GaAl3PSbAs2 [Amm2], +3.6% biaxial strain in the (001) plane | HSE06@PBE | calculated lowest direct band-gap energy E_dir 1.092 eV
rhombohedral AgBiSe2, +3.6% uniaxial strain along [11-20] | PBEsol | mean transverse strain ε_trans -1.359 %
HgZn3Se2Te2 [P3m1], +1.5% biaxial strain in the (0001) plane | PBEsol+D3(BJ) | V/N 27 Å³ per atom
HfTiN [Pmn21] | LDA | near-Fermi-level density of states (DOS, window half-width ≈ 0.2 eV) 0.475 states/eV per atom